First-principles data

crystal	space group	functional	result
tetragonal YPt<sub>2</sub>Zn	I4/mmm, #139	DFT-PBEsol	C<sub>13</sub> 129.3 GPa; C<sub>33</sub> 221.0 GPa; C<sub>44</sub> 52.19 GPa; direction-averaged Drude plasma frequency 5.315 eV; intraband plasma energy for polarisation parallel to the basal plane 3.971 eV; intraband plasma energy for polarisation parallel to the c axis 7.295 eV
rhombohedral Cu<sub>3</sub>VSSe<sub>3</sub>	R3m, #160	DFT-PBEsol	C<sub>13</sub> 29.46 GPa; C<sub>33</sub> 68.65 GPa; C<sub>44</sub> 28.73 GPa; Poisson's ratio (Hill) 0.259; longitudinal wave velocity of the polycrystalline aggregate 3.844 km s⁻¹; S-wave velocity of the polycrystalline material 2.193 km s⁻¹
tetragonal RhCo<sub>3</sub>Zn<sub>4</sub>	P4/mmm, #123	DFT-PBEsol	C<sub>13</sub> 168.6 GPa; C<sub>33</sub> 217.5 GPa; C<sub>44</sub> 133.1 GPa; highest spin moment of any atom 1.006 Bohr magnetons; Poisson's ratio (Hill) 0.334; longitudinal wave velocity of the polycrystalline aggregate 5.394 km s⁻¹
rhombohedral GaAl<sub>5</sub>N<sub>5</sub>P	R3, #146	DFT-PBEsol	C<sub>13</sub> 85.80 GPa; C<sub>33</sub> 304.0 GPa; C<sub>44</sub> 79.37 GPa; Poisson's ratio (Hill) 0.268; empirically estimated Vickers hardness 13.77 GPa; longitudinal wave velocity of the polycrystalline aggregate 9.012 km s⁻¹
Ga2AlPAs2	P3m1	DFT-HSE06	C<sub>13</sub> 37.50 GPa; C<sub>33</sub> 162.6 GPa; C<sub>44</sub> 43.52 GPa; Poisson's ratio (Hill) 0.242; empirically estimated Vickers hardness 7.456 GPa; longitudinal wave velocity of the polycrystalline aggregate 5.767 km s⁻¹
Sr2PtCu	R3m	DFT-r2SCAN	C<sub>13</sub> 9.27 GPa; C<sub>33</sub> 31.12 GPa; C<sub>44</sub> 4.82 GPa; Poisson's ratio (Hill) 0.321; longitudinal wave velocity of the polycrystalline aggregate 2.746 km s⁻¹; S-wave velocity of the polycrystalline material 1.411 km s⁻¹
rhombohedral LiMgSeI	R3m, #160	DFT-PBEsol	C<sub>13</sub> 18.86 GPa; C<sub>33</sub> 43.55 GPa; C<sub>44</sub> 6.94 GPa; Poisson's ratio (Hill) 0.354; longitudinal wave velocity of the polycrystalline aggregate 3.520 km s⁻¹; S-wave velocity of the polycrystalline material 1.673 km s⁻¹
rhombohedral SrLaAsS	R3m, #160	DFT-PBEsol	C<sub>13</sub> 39.12 GPa; C<sub>33</sub> 87.40 GPa; C<sub>44</sub> 44.09 GPa; Poisson's ratio (Hill) 0.242; longitudinal wave velocity of the polycrystalline aggregate 4.622 km s⁻¹; S-wave velocity of the polycrystalline material 2.695 km s⁻¹
trigonal CsGaPH	P3m1, #156	DFT-PBEsol	C<sub>13</sub> 20.76 GPa; C<sub>33</sub> 49.37 GPa; C<sub>44</sub> 27.16 GPa; Poisson's ratio (Hill) 0.232; longitudinal wave velocity of the polycrystalline aggregate 4.053 km s⁻¹; S-wave velocity of the polycrystalline material 2.393 km s⁻¹
tetragonal ordered Ba<sub>0.5</sub>Sr<sub>0.5</sub>In	P4/mmm, #123	DFT-PBEsol	C<sub>13</sub> 23.45 GPa; C<sub>33</sub> 44.52 GPa; C<sub>44</sub> 26.91 GPa; direction-averaged Drude plasma frequency 4.348 eV; intraband plasma energy for polarisation parallel to the basal plane 4.741 eV; intraband plasma energy for polarisation parallel to the c axis 3.429 eV
tetragonal AgAl<sub>3</sub>Sb<sub>2</sub>Te<sub>2</sub>	P-4m2, #115	DFT-PBEsol	C<sub>13</sub> 41.73 GPa; C<sub>33</sub> 71.99 GPa; C<sub>44</sub> 26.52 GPa; Poisson's ratio (Hill) 0.317; longitudinal wave velocity of the polycrystalline aggregate 4.087 km s⁻¹; S-wave velocity of the polycrystalline material 2.114 km s⁻¹
tetragonal Mg<sub>2</sub>AgInTe<sub>4</sub>	I-42m, #121	DFT-PBEsol	C<sub>13</sub> 34.25 GPa; C<sub>33</sub> 48.75 GPa; C<sub>44</sub> 17.18 GPa; Poisson's ratio (Hill) 0.357; longitudinal wave velocity of the polycrystalline aggregate 3.397 km s⁻¹; S-wave velocity of the polycrystalline material 1.602 km s⁻¹
ReVS3Te	P3m1	rVV10	C<sub>13</sub> 11.09 GPa; C<sub>33</sub> 58.56 GPa; C<sub>44</sub> 9.44 GPa; highest spin moment of any atom 0.642 Bohr magnetons; Poisson's ratio (Hill) 0.351
trigonal MgScTi	P3m1, #156	DFT-HSE06	C<sub>13</sub> 14.02 GPa; C<sub>33</sub> 159.2 GPa; C<sub>44</sub> 35.84 GPa; Poisson's ratio (Hill) 0.229; longitudinal wave velocity of the polycrystalline aggregate 6.260 km s⁻¹; S-wave velocity of the polycrystalline material 3.713 km s⁻¹
NbPt3	P4/mmm	BEEF-vdW	C<sub>13</sub> 155.6 GPa; C<sub>33</sub> 324.4 GPa; C<sub>44</sub> 91.64 GPa; Poisson's ratio (Hill) 0.326; longitudinal wave velocity of the polycrystalline aggregate 4.296 km s⁻¹; S-wave velocity of the polycrystalline material 2.184 km s⁻¹
Pt2AgIn	P4/mmm	DFT-PBEsol	C<sub>13</sub> 162.3 GPa; C<sub>33</sub> 240.8 GPa; C<sub>44</sub> 81.12 GPa; Poisson's ratio (Hill) 0.347; longitudinal wave velocity of the polycrystalline aggregate 4.158 km s⁻¹; S-wave velocity of the polycrystalline material 2.015 km s⁻¹